Compound & Symmetry & Functional & Formation energy [eV/atom] \\
\hline
tetragonal Zn3SnS4 & P4/mmm & PET-OMat-S (machine-learned potential) & -0.4 \\